Calculated properties

tetragonal ordered SrSe₀.₇₅Te₀.₂₅ in I4/mmm, tetragonal was studied in r2SCAN, where its formation enthalpy equals -2.27 eV per atom. Within r2SCAN, trigonal Hf₂ZrS₃Se₃ in P31m, trigonal (remark: doubtful: it includes the strain energy of another functional's geometry) is found to have a formation enthalpy of -1.69 eV per atom. triclinic ordered BeGeP₀.₅Sb₀.₅As in P1, triclinic was studied in PBEsol, where its formation enthalpy equals -0.09 eV per atom. tetragonal intermetallic SrZrPt₂ in P4/mmm, tetragonal was studied in r2SCAN+SOC (remark: doubtful: it includes the strain energy of another functional's geometry), where its formation enthalpy equals -0.96 eV per atom. A 2D sheet of monoclinic ordered In₀.₂₅Ga₀.₇₅Te₀.₂₅Se₀.₇₅ in Cm, monoclinic (1-layer slab) was studied in r2SCAN+D4, where its formation enthalpy equals -0.53 eV per atom. monoclinic LaTaO₄ in P2₁/c, monoclinic was studied in LDA (remark: doubtful: it includes the strain energy of another functional's geometry), where its formation enthalpy equals -3.63 eV per atom. Ti2I5Br in Amm2 was studied in LDA (remark: doubtful: it includes the strain energy of another functional's geometry), where its formation enthalpy equals -1.26 eV per atom. monoclinic silver indium gallium selenide Ag₃InGa₂Se₆ in C2/m, monoclinic was studied in HSE06 (remark: doubtful: it includes the strain energy of another functional's geometry), where its formation enthalpy equals -0.37 eV per atom.